First-principles data

[harmonic transition-state theory on rev-vdW-DF2] SiHF(ads) → SiH(ads) + F(ads) on the Ir(100) surface (remark: this method missed its lab check on barriers): log10 of the forward rate constant in s⁻¹ (200 °C) = -2.0, log10 of the forward rate constant in s⁻¹ (300 °C) = 0.5, log10 of the forward rate constant in s⁻¹ (400 °C) = 2.3, log10 of the backward rate constant in s⁻¹ (300 °C, per site at unit coverages) = 2.6
[harmonic transition-state theory on RPBE//rev-vdW-DF2] (CH3)2NNH2* → CH3N(CH2)NH2* + H* on Rh(111) precovered with 9.9 F/nm², A = 1.01 nm² (remark: may be too fast, as any rise to the separated fragments isn't counted): log10 of the forward rate constant in s⁻¹ (200 °C) = 7.0, log10 of the forward rate constant in s⁻¹ (300 °C) = 8.0, log10 of the forward rate constant in s⁻¹ (400 °C) = 8.6
[harmonic transition-state theory on rev-vdW-DF2] reaction Ru(CH2CHCHCH2)(PhEt)* → Ru(cyclo[C(CHCH3)CHCHCHCHCH])(CH2CHCHCH2)* + H* on Ru(0001), PhEt: ethylbenzene (remark: this method missed its lab check on barriers; a bond is so stretched that an adsorbate may be little more than its pieces; the barrier may be far too high, as the path may not begin at the reactant's lowest pose): log10 of the forward rate constant in s⁻¹ (200 °C) = 7.1, log10 of the forward rate constant in s⁻¹ (300 °C) = 8.0, log10 of the forward rate constant in s⁻¹ (400 °C) = 8.7